DFT results

Compound; Symmetry; Case; Method; Remark; Result
NbRh3; Pm-3m; neutral Va_{Nb} center, Nb-rich conditions; DFT-r2SCAN; -; defect formation energy 4.26 eV
Nb2SeBr3; C2/m; -; r2SCAN+rVV10; -; "layer thickness between outermost nuclei 3.87 Å; layer strain when freed 0.0 %; layer spacing in the crystal 6.80 Å; shortest contact between layers 3.71 Å"
Sc2VO4(AsO4); I-4m2; (110) facet, terminated by 2 O, with ScAs beneath, from the bulk band edges; DFT-r2SCAN; -; electron affinity 4.91 eV
Li2MgIr(111) surface; P-43m; terminated by a half-occupied layer of Li, with LiMg3 beneath; DFT-r2SCAN; -; work function 3.26 eV
MgCoBO4; Pnma; Pr_{Mg} center; DFT-HSE06; 4f levels left out; "transition level above valence band (+1/0) 3.24 eV; transition level below conduction band (+1/0) 1.16 eV"
BaAl(BO3)F2; P-62c; Va_{F} center; DD-RSH-CAM; further charges may be stable; "transition level above valence band (+1/0) 7.96 eV; transition level below conduction band (+1/0) 2.99 eV; transition level above valence band (0/-1) 8.32 eV; transition level below conduction band (0/-1) 2.63 eV"
Tb2Mo3Si4(100) surface; P2_1/c; Si-terminated, with Tb beneath; DFT-r2SCAN; -; work function 4.11 eV
wurtzite GaN; P6_3mc; Ca_{Ga}-C_{N} complex; DFT-r2SCAN; C_N–Ca_Ga(+4) may not be converged; metastable transition level above valence band (+4/+3) 0.16 eV
HgGa4As4Se; R3m; Mg_{Ga} center, 3a site (0, 0, 0.19), most favorable growth conditions for the defect; r2SCAN+rVV10 with HSE06 band edges; -; formation energy with Fermi level in mid gap 1.45 eV
AlSiP3; Pnma; Va_{Si} center; r2SCAN with HSE06 band edges; -; "unpaired electrons (charge +2) 0.00; unpaired electrons (charge +1) 1"
Y2Mn2B2C(20-1) surface; C2/m; terminated by a half-occupied layer of C, with Y beneath; DFT-r2SCAN; -; tensile surface stress averaged over directions 1.4 N/m
Al2(CN2)3; R-3c; Co_{Al} center; r2SCAN with HSE06 band edges; -; emission width at 300 K (electron capture at charge +1) 0.57 eV
HfTaC2(110) surface; P4/mmm; HfTaC2-terminated, with HfTaC2 beneath; DFT-r2SCAN; -; tensile surface stress averaged over directions 3.8 N/m
orthorhombic antiperovskite Sr3SiO; -; O_{Si} center, at the defect's most favorable μ limit; r2SCAN+rVV10 with HSE06 band edges; further charges may be stable; formation energy with Fermi level in mid gap 1.96 eV
AgGa2AsSe2; I-4m2; Sr_{Ag} center; DFT-HSE06; -; "transition level above valence band (+1/0) 0.90 eV; transition level below conduction band (+1/0) 0.01 eV"
Ta2PdSe2S4; C2/m; -; r2SCAN+rVV10; -; "exfoliation energy 22.2 meV/Å²; exfoliation energy 76 meV/atom; layer states at Fermi level 0.16 per eV per atom; layer band overlap 0.31 eV; layer work function 5.57 eV"